DFT results

Compound; Space group; System; Theory; Result
C3 Ga1 Nd3; #176; -; r²SCAN+D4; "shear modulus of elasticity 61 GPa; Young's modulus (Y) 153 GPa"
La1 Pd2 Zn2; #139; -; r2SCAN; "ρ 8.24 g/cc; formation energy ΔEcp relative to the most competing phases 33 meV atom⁻¹; energy of cohesion 3.68 eV/atom; total density of states (TDOS) at EF 0.46 per eV per atom"
Ge1 N4 Si1 Zn2; #4; -; r2SCAN; E_f -0.6 eV/atom
Hf2 O12 Rb1 Sb3; #167; -; r2SCAN; "ρ 5.00 g/cc; formation energy ΔEcp relative to the most competing phases 172 meV atom⁻¹; energy of cohesion 5.24 eV/atom"
Be2 Fe1 Ni3 (103); #123; -; r2SCAN; vacuum work function 5.0 eV
As2 Bi4 S3 (0001); #164; -; r²SCAN+rVV10; surface energy 0.1 J m⁻²
Si8Te7S; P-1; -; HSE06; calculated bandgap 0.5 eV
Au3 Ca1 Pd2 (10-10); #191; -; r2SCAN; surface energy 1.1 J m⁻²
Sc3MoN4; P2/c; -; r²SCAN+rVV10; E_f -1.9 eV/atom
Ca1 Ni4 Sn2; #140; -; r²SCAN+rVV10; E_f -0.3 eV/atom
Lu12 Mo1 O48 Y11; #8; -; r2SCAN; calculated bandgap 1.0 eV
Rh7 Sn3 (11-2); #12; -; r2SCAN; molecular H₂O adsorption energy (DFT, r2SCAN) -0.46 eV
Fe1 Pd1 Sb6; #201; -; r²SCAN+rVV10; net magnetization 0.0 μ_B/atom
Mo1 O5 P1; #85; -; r²SCAN+U+rVV10; E_f -2.2 eV/atom
In1 Mg9; #187; -; r2SCAN; E_f 0.0 eV/atom
Ba1 Ga1 N1 (101); #63; -; r2SCAN; vacuum work function 2.6 eV
As2 Ca1 Pd5; #71; -; r2SCAN; bulk modulus K 120 GPa
HgCdTeS; Pna21; -; r²SCAN+rVV10; "ρ 6.62 g/cc; formation energy ΔEcp relative to the most competing phases 78 meV atom⁻¹; energy of cohesion 2.29 eV/atom"
Be2 Pt3 Zn1; #123; -; r2SCAN; bulk modulus K 215 GPa
Ga1 Ge1 O3; #162; -; the Bethe-Salpeter equation (on r²SCAN's bands); "lowest singlet exciton binding energy from the Bethe–Salpeter equation 0.260 eV; energy offset ΔE of the lowest optically bright exciton from the lowest singlet state 0.000 meV; energy spacing from the lowest singlet exciton (S1) to the first nondark one 0.000 meV; total oscillator strength per unit volume of the lowest-energy bright exciton 0.92 per nm³; oscillator strength of the first bright exciton along its strongest polarization direction 2.8 per nm³; exciton singlet–triplet splitting 96.5 meV"
Ho2 Mg1 Te4; #227; H interstitial; the study of a defect (r²SCAN+rVV10, against HSE06's band edges); defect formation enthalpy at mid-gap EF under the growth conditions most favourable to the defect 1.63 eV
Mg1 S5 Zn4; #82; -; r²SCAN+rVV10; "shear modulus of elasticity 31 GPa; Young's modulus (Y) 82 GPa"
Ba1 Cu1 La1 Se3; #62; neutral Cu vacancy; r2SCAN; vacancy-induced change in total magnetic moment 0.00 μ_B
Ca8Ta11NbO38; P2; (111) surface; r2SCAN; surface energy 1.1 J m⁻²